Computed values

compound  symmetry  case  functional  result
tetragonal lithium titanium fluoride (Li<sub>2</sub>TiF<sub>6</sub>)  P4<sub>2</sub>/mnm  -1.5% uniaxial strain parallel to [100]  PBE  wavenumber of the lowest-lying optical phonon at the Brillouin zone centre (negative if imaginary) 76.86 1/cm; ⟨ε<sub>∞</sub>⟩ 2.432; mean long-wavelength refractive index 1.560
hexagonal indium gallium aluminum oxide (In<sub>2</sub>GaAlO<sub>6</sub>)  P-6m2  -  PBE+D3(BJ)-ATM  wavenumber of the lowest-lying optical phonon at the Brillouin zone centre (negative if imaginary) 86.49 1/cm
tetragonal manganese tantalum platinum nitride (Mn<sub>6</sub>TaPtN<sub>2</sub>)  P4/mmm  -  PET-OMat-S (machine-learned potential)  wavenumber of the lowest-lying optical phonon at the Brillouin zone centre (negative if imaginary) 85.70 1/cm
Na3As-type AsRb<sub>3</sub>  P6<sub>3</sub>/mmc  -2% (0001) biaxial strain  PBE  wavenumber of the lowest-lying optical phonon at the Brillouin zone centre (negative if imaginary) 36.46 1/cm
rhombohedral calcium cobalt hafnium oxide (CaCo<sub>2</sub>HfO<sub>6</sub>)  R32  -  MACE-MPA-0 (machine-learned potential)  wavenumber of the lowest-lying optical phonon at the Brillouin zone centre (negative if imaginary) -223.3 1/cm
fluorite-type H<sub>2</sub>V  -  -  MACE-MPA-0 (machine-learned potential)  wavenumber of the lowest-lying optical phonon at the Brillouin zone centre (negative if imaginary) 1163 1/cm
Al2PSb  R3m  -  PBE  wavenumber of the lowest-lying optical phonon at the Brillouin zone centre (negative if imaginary) 74.96 1/cm
monoclinic iridium platinum nickel silicide (Ir<sub>2</sub>PtNiSi<sub>4</sub>)  Pm  -  PET-OMat-S (machine-learned potential)  wavenumber of the lowest-lying optical phonon at the Brillouin zone centre (negative if imaginary) 82.34 1/cm
trigonal As<sub>2</sub>In<sub>6</sub>P<sub>3</sub>Sb  P31m  +2% (0001) biaxial strain  PBE  wavenumber of the lowest-lying optical phonon at the Brillouin zone centre (negative if imaginary) 43.39 1/cm
tetragonal CGeSi<sub>2</sub>  I-42d  +0.75% (100) biaxial strain  PBEsol  wavenumber of the lowest-lying optical phonon at the Brillouin zone centre (negative if imaginary) 144.5 1/cm
trigonal ordered Mg<sub>0.5</sub>Zn<sub>0.5</sub>Te  P3m1  -  PBEsol  wavenumber of the lowest-lying optical phonon at the Brillouin zone centre (negative if imaginary) 46.73 1/cm
InGaPAs  R3m  +1.5% uniaxial strain along [0001], other dimensions held  GFN1-xTB (tight binding)  wavenumber of the lowest-lying optical phonon at the Brillouin zone centre (negative if imaginary) 38.75 1/cm
monoclinic intermetallic Pt<sub>3</sub>Zn<sub>3</sub>Sn<sub>2</sub>  Pm  -  PET-OMat-S (machine-learned potential)  wavenumber of the lowest-lying optical phonon at the Brillouin zone centre (negative if imaginary) 48.64 1/cm
La2MnHfO6  P4/mmm  -  MACE-MPA-0 (machine-learned potential)  wavenumber of the lowest-lying optical phonon at the Brillouin zone centre (negative if imaginary) -118.5 1/cm
tetragonal ordered Hf<sub>0.5</sub>Zr<sub>0.5</sub>O<sub>2</sub>  P-4m2  P = 6 GPa  PBE  wavenumber of the lowest-lying optical phonon at the Brillouin zone centre (negative if imaginary) 98.29 1/cm
YInGa2O6  P-3m1  -  SevenNet-0+D3(BJ) (machine-learned potential)  wavenumber of the lowest-lying optical phonon at the Brillouin zone centre (negative if imaginary) 85.93 1/cm
rhombohedral AlGaNP  R3m  P = 5 GPa  PBEsol+D3(BJ)  wavenumber of the lowest-lying optical phonon at the Brillouin zone centre (negative if imaginary) 104.0 1/cm
AuAlTe2  R-3m  -  PET-MAD-S 1.6 (machine-learned potential)  wavenumber of the lowest-lying optical phonon at the Brillouin zone centre (negative if imaginary) 35.12 1/cm
tetragonal BiCa<sub>3</sub>O<sub>7</sub>P  I4mm  -  MACE-MPA-0 (machine-learned potential)  wavenumber of the lowest-lying optical phonon at the Brillouin zone centre (negative if imaginary) -326.5 1/cm
orthorhombic ordered W<sub>0.5</sub>Mo<sub>0.5</sub>  Cmmm  +1.5% strain along the [001] axis, no transverse cell relaxation  MACE-MPA-0 (machine-learned potential)  wavenumber of the lowest-lying optical phonon at the Brillouin zone centre (negative if imaginary) 143.9 1/cm
tetragonal ordered Cd<sub>0.5</sub>Hg<sub>0.5</sub>S  P-4m2  -0.75% (001) biaxial strain  MACE-MPA-0 (machine-learned potential)  wavenumber of the lowest-lying optical phonon at the Brillouin zone centre (negative if imaginary) 32.21 1/cm
zinc-blende GaAs  F-43m  +3% biaxial strain in the (001) plane  GFN1-xTB (tight binding)  wavenumber of the lowest-lying optical phonon at the Brillouin zone centre (negative if imaginary) 200.1 1/cm
trigonal Al<sub>2</sub>NP  P3m1  -0.5% (0001) biaxial strain  SevenNet-l3i5 (machine-learned potential)  wavenumber of the lowest-lying optical phonon at the Brillouin zone centre (negative if imaginary) 142.5 1/cm
YSeH  P-6m2  -  PET-OMAD-S+D3(BJ) (machine-learned potential)  wavenumber of the lowest-lying optical phonon at the Brillouin zone centre (negative if imaginary) 207.7 1/cm
ZrCoSb  F-43m  on the lattice of ZrCoBi  PBE  wavenumber of the lowest-lying optical phonon at the Brillouin zone centre (negative if imaginary) 178.9 1/cm
monoclinic ordered Ta<sub>0.5</sub>Nb<sub>0.5</sub>C  C2/m  -  MACE-MPA-0 (machine-learned potential)  wavenumber of the lowest-lying optical phonon at the Brillouin zone centre (negative if imaginary) 89.96 1/cm
trigonal HfSSe  P3m1  -  optB88-vdW  wavenumber of the lowest-lying optical phonon at the Brillouin zone centre (negative if imaginary) 105.4 1/cm
tetragonal tantalum niobium vanadium oxide (TaNbV<sub>2</sub>O<sub>10</sub>)  P4  -  PBEsol  wavenumber of the lowest-lying optical phonon at the Brillouin zone centre (negative if imaginary) 21.15 1/cm; ⟨ε<sub>∞</sub>⟩ 5.614; mean long-wavelength refractive index 2.369
monoclinic hafnium tin sulfide (HfSnS<sub>4</sub>)  P2/m  -1.5% (100) biaxial strain  PBE+D3(BJ)  wavenumber of the lowest-lying optical phonon at the Brillouin zone centre (negative if imaginary) 43.63 1/cm
Al4GeSiS10  Pmn21  -  PET-OMat-S (machine-learned potential)  wavenumber of the lowest-lying optical phonon at the Brillouin zone centre (negative if imaginary) -52.06 1/cm
monoclinic AsGa<sub>4</sub>PSb<sub>2</sub>  Pm  -  PET-MAD-S 1.6 (machine-learned potential)  wavenumber of the lowest-lying optical phonon at the Brillouin zone centre (negative if imaginary) 62.78 1/cm
Sb<sub>2</sub>SeTe<sub>2</sub>  -  2D form, biaxial strain ε<sub>∥</sub> = +0.5%  PET-MAD-S 1.6+D3(BJ) (machine-learned potential)  wavenumber of the lowest-lying optical phonon at the Brillouin zone centre (negative if imaginary) 53.12 1/cm